r2SCAN+rVV10 predicts that polar orthorhombic (Pca21) ZrO$_{2}$ with Ce on 6.25% of the cation sites (stress-free, Zr$_{30}$Ce$_{2}$O$_{64}$ SQS supercell, one configuration) has a density ρ of 6.100 g/cm3 and an effective frequency of the polar phonons of 297 cm-1. rev-vdW-DF2 predicts that solid Zr2(dmap)2(OiPr)6 (type: molecular crystal, space group: P$\bar{1}$, Z (primitive): 2, model: ordered (actual crystal disordered)) has a mass density of 1.338 g/cm3. r2SCAN+rVV10 gives Zn-Hf co-doped wurtzite AlN with 8.33% Zn and 8.33% Hf on the cation sites ((0001) film, +3% epitaxial strain, one Al$_{40}$Zn$_{4}$Hf$_{4}$N$_{48}$ SQS supercell) a density ρ of 4.203 g/cm3, an effective polar-mode frequency perpendicular to the c-axis of 590 cm-1 and an effective polar phonon frequency along the c axis of 500 cm-1. DFT (PBEsol) gives anti-site disordering in Al-Sc compound Al$_{2}$Sc in Fd$\bar{3}$m (long-range atomic order 0.76, ordered limit 1, random limit 0) a density ρ of 3.00 g/cm3 and a relative volume difference from the pristine crystal with the same number of sites (uncertain by 0.5 percentage points or more) of 2.4 %. r2SCAN+rVV10 predicts that Ca-Ti co-doped wurtzite AlN with 8.33% Ca and 8.33% Ti on the cation sites ((0001) film, -3% epitaxial strain, one Al$_{40}$Ca$_{4}$Ti$_{4}$N$_{48}$ SQS supercell) has a density ρ of 3.442 g/cm3, an effective polar-mode frequency perpendicular to the c-axis of 659 cm-1 and an effective polar phonon frequency along the c axis of 579 cm-1. DFT (PBEsol) gives Cl randomly substituted for N in TaN (tantalum mononitride) in Fm$\bar{3}$m (5.8 defects per 100 lattice sites, i.e. 12% of the N sublattice) (remark: the perfect host distorts too; the lattice partly rebuilt itself on relaxing; a cell changed shape, which a film might not allow) a density ρ of 14.2 g/cm3 and a relative volume difference from the pristine crystal with the same number of sites (uncertain by 0.5 percentage points or more) of 10.2 %. r2SCAN+rVV10 predicts that monoclinic (P21/c) ZrO2 with Y on 6.25% of the cation sites and compensating vacancies on 1.56% of the O sites (clamped to the polar phase's (001) plane at -3% biaxial strain, in its own lowest orientation, one quasi-random Zr30Y2O63 cell) has a density ρ of 5.944 g/cm3 and an effective frequency of the polar phonons of 363 cm-1. r2SCAN+rVV10 gives polar Pca2₁ ZrO$_{2}$ containing In on 6.25% of cation sites together with compensating O-site vacancies on 1.56% of O sites ((111) film, -2% epitaxial strain, one Zr$_{30}$In$_{2}$O$_{63}$ SQS supercell) a density ρ of 6.186 g/cm3 and an effective frequency of the polar phonons of 312 cm-1. DFT (PBEsol) gives O atoms dispersed at random in the lattice interstices of NiSi (nickel monosilicide) in Pnma (6.2 for every 100 atomic sites of the perfect crystal) (remark: a cell changed shape, which a film might not allow; not fully relaxed) a density ρ of 5.89 g/cm3 and a relative volume difference from the pristine crystal with the same number of sites (uncertain by 0.5 percentage points or more) of 5.7 %. r2SCAN+rVV10 gives Mg-doped wurtzite ZnO with Mg on 75% of cation sites (stress-free, Mg$_{36}$Zn$_{12}$O$_{48}$ SQS supercell, one configuration) a density ρ of 3.584 g/cm3, an effective polar-mode frequency perpendicular to the c-axis of 498 cm-1 and an effective polar phonon frequency along the c axis of 435 cm-1. r2SCAN+rVV10 gives O-deficient, Cd-doped monoclinic HfO$_{2}$ (P21/c), 3.12% of cation sites holding Cd and 1.56% of O sites empty for charge neutrality (stress-free, Hf$_{31}$CdO$_{63}$ SQS supercell, one configuration) a density ρ of 10.039 g/cm3 and an effective frequency of the polar phonons of 344 cm-1. rev-vdW-DF2 predicts that solid Hf(C17H29)(C7H7) (C17H29 has SMILES CC(C)c1c[c-](C(C)C)c(C(C)C)c1C(C)C, C7H7 has SMILES C1=CC=C[CH-]C=C1) (molecular crystal, P21/c symmetry, primitive-cell Z = 4, hypothetical structure with the Zr analogue as template) has a mass density of 1.610 g/cm3 and a lattice parameter (unique axis) of 8.523 Å.